clinopyroxene CaGe$_{2}$MgO$_{6}$(010) surface, outermost layer 2 O, subsurface Ca by r2SCAN → occupied surface-state level above the bulk VBM 0.49 eV, isotropic surface stress f (tensile positive) 0.9 N/m
O$_{2}$RbY(10$\bar{1}$4) surface in R$\bar{3}$m, rhombohedral, outermost layer O, subsurface RbY by r2SCAN → occupied surface-state level above the bulk VBM 0.25 eV, isotropic surface stress f (tensile positive) 1.1 N/m
layered LiO$_{2}$Rh(10$\bar{1}$4) surface in R$\bar{3}$m, rhombohedral, outermost layer LiO2Rh, subsurface LiO2Rh by r2SCAN → occupied surface-state level above the bulk VBM 0.22 eV, unoccupied surface-state depth (E$_{c}$ − E$_{ss}$) 0.58 eV, isotropic surface stress f (tensile positive) 1.8 N/m
CaO(210) surface, outermost layer CaO, subsurface CaO by r2SCAN → occupied surface-state level above the bulk VBM 0.13 eV, unoccupied surface-state depth (E$_{c}$ − E$_{ss}$) 0.72 eV, isotropic surface stress f (tensile positive) 0.8 N/m
LiFe2F6 in P42nm, (100) surface, ending in 3 F over LiFe2 by r2SCAN+U → occupied surface-state level above the bulk VBM 0.10 eV, isotropic surface stress f (tensile positive) 0.2 N/m
calcium-ferrite-type CaGa$_{2}$O$_{4}$(100) surface in Pnma, orthorhombic, outermost layer Ca, subsurface O by r2SCAN → occupied surface-state level above the bulk VBM 0.31 eV, unoccupied surface-state depth (E$_{c}$ − E$_{ss}$) 0.52 eV, isotropic surface stress f (tensile positive) 0.3 N/m
MoNaO$_{5}$Sb(110) surface in P2$_{1}$/c, monoclinic, outermost layer Na, subsurface O by r2SCAN → occupied surface-state level above the bulk VBM 0.29 eV, isotropic surface stress f (tensile positive) 0.0 N/m
F$_{6}$GeK$_{2}$(01$\bar{1}$1) surface in P$\bar{3}$m1, trigonal, outermost layer 2 F, subsurface F by r2SCAN → occupied surface-state level above the bulk VBM 0.31 eV, isotropic surface stress f (tensile positive) 0.3 N/m
O$_{7}$PdS$_{2}$(100) surface in P2$_{1}$/c, monoclinic, outermost layer Pd, subsurface half a plane of O and O by r2SCAN → occupied surface-state level above the bulk VBM 0.24 eV, unoccupied surface-state depth (E$_{c}$ − E$_{ss}$) 0.48 eV, isotropic surface stress f (tensile positive) -0.4 N/m
Y3VO5(OH)3 in P21/m, (12-1) surface, ending in H (out of O3H2) over OH, O3H (out of O3H2) and VO by r2SCAN+U → occupied surface-state level above the bulk VBM 0.13 eV, unoccupied surface-state depth (E$_{c}$ − E$_{ss}$) 0.24 eV, isotropic surface stress f (tensile positive) 1.9 N/m
Ge$_{2}$O$_{6}$Sn(11$\bar{1}$) surface in C2/c, monoclinic, outermost layer O, subsurface Ge by r2SCAN → occupied surface-state level above the bulk VBM 0.85 eV, isotropic surface stress f (tensile positive) -0.5 N/m
GaAlF6 in R-3, (11-20) surface, ending in half a plane of F over half a plane of F and F by r2SCAN → occupied surface-state level above the bulk VBM 2.05 eV, isotropic surface stress f (tensile positive) -0.2 N/m
AgAlMg$_{2}$Te$_{4}$(101) surface in I$\bar{4}$2m, tetragonal, outermost layer half a plane of Ag, subsurface Te by r2SCAN+rVV10 → occupied surface-state level above the bulk VBM 0.33 eV, isotropic surface stress f (tensile positive) 0.0 N/m
Cd$_{3}$Mg$_{2}$S$_{4}$Te(001) surface in I$\bar{4}$m2, tetragonal, outermost layer half a plane of Te, subsurface Cd by r2SCAN+rVV10 → occupied surface-state level above the bulk VBM 0.49 eV, isotropic surface stress f (tensile positive) 1.2 N/m
La$_{2}$Mo$_{3}$O$_{12}$(001) surface in P$\bar{4}$2$_{1}$m, tetragonal, outermost layer O, subsurface Mo by r2SCAN → occupied surface-state level above the bulk VBM 0.38 eV, isotropic surface stress f (tensile positive) 1.3 N/m
Fe$_{2}$GeO$_{5}$(001) surface in P$\bar{1}$, triclinic, outermost layer 2 O, subsurface Fe and O by r2SCAN+U → occupied surface-state level above the bulk VBM 0.33 eV, isotropic surface stress f (tensile positive) 1.7 N/m
GdO$_{9}$Ta$_{3}$(10$\bar{2}$) surface in P2$_{1}$/m, monoclinic, outermost layer 2 O, subsurface 2 O and O by r2SCAN → occupied surface-state level above the bulk VBM 0.84 eV, isotropic surface stress f (tensile positive) 1.2 N/m
BaCaFe4O8 in P-31m, (0001) surface, ending in half a plane of Ca over 3 O by r2SCAN+U → occupied surface-state level above the bulk VBM 0.15 eV, unoccupied surface-state depth (E$_{c}$ − E$_{ss}$) 0.32 eV, isotropic surface stress f (tensile positive) -1.0 N/m
BaC$_{2}$O$_{6}$Zn(01$\bar{1}$2) surface in R$\bar{3}$, rhombohedral, outermost layer O, subsurface C, O, O and BaZn by r2SCAN → occupied surface-state level above the bulk VBM 0.70 eV, isotropic surface stress f (tensile positive) 0.3 N/m
pyrite-type SnO2 in Pa-3, (110) surface, ending in O over Sn2O2 by r2SCAN → occupied surface-state level above the bulk VBM 0.75 eV, isotropic surface stress f (tensile positive) 2.0 N/m
MnO$_{4}$Sc$_{2}$(110) surface in Fd$\bar{3}$m, cubic, outermost layer half a plane of O, subsurface half a plane of Sc, half a plane of O and MnScO$_{2}$ by r2SCAN+U → occupied surface-state level above the bulk VBM 1.04 eV, unoccupied surface-state depth (E$_{c}$ − E$_{ss}$) 0.17 eV, isotropic surface stress f (tensile positive) -1.0 N/m
La$_{2}$O$_{2}$Te(101) surface in I4/mmm, tetragonal, outermost layer half a plane of Te, subsurface O by r2SCAN → occupied surface-state level above the bulk VBM 0.34 eV, isotropic surface stress f (tensile positive) 0.3 N/m
F$_{6}$RuSr(01$\bar{1}$) surface in P$\bar{1}$, triclinic, outermost layer F, subsurface F, F and SrRu by r2SCAN → occupied surface-state level above the bulk VBM 0.22 eV, isotropic surface stress f (tensile positive) 0.8 N/m
zircon-type AsO$_{4}$Y(100) surface, outermost layer O, subsurface YAsO$_{2}$ by r2SCAN → occupied surface-state level above the bulk VBM 0.41 eV, isotropic surface stress f (tensile positive) 1.5 N/m